Calculated properties

a-SiO₂ (4.1 Si-CH₃/nm²), reaction MoOCl4 → MoOCl3* + Cl* (opening one of the surface's Si-O bonds), 1.45 nm² supercell by optB88-vdW//r²SCAN+rVV10 (remark: r2SCAN+rVV10 missed its lab check on barriers; a higher saddle may lie on the way; may include the release of crowding strain; one patch of a glass that a learned potential made; the slab may have a lower form) => activation barrier (from the adsorbed state) 1.42 eV, transition-state energy (relative to the separated reactants) 0.59 eV
otherwise H-covered Si(110), reaction SiH2Cl2(g) → SiHCl2* + H* (dissociative adsorption) at two bonded surface atoms (bare Si and bare Si), 1.25 nm² cell by HSE06-D3(BJ)//r²SCAN+rVV10 with a CCSD(T) cluster correction (remark: r2SCAN+rVV10 missed its lab check on barriers) => activation barrier (from the adsorbed state) 0.42 eV, transition-state energy (relative to the separated reactants) 0.02 eV, reverse barrier 2.50 eV, overall barrier (largest rise from any state to a later one) 0.42 eV